First-principles data

trigonal CuLaS2 (11-20) surface (P3m1, trigonal), 10.1 Å film / PBEsol / E_vac − E_CBM 2.57 eV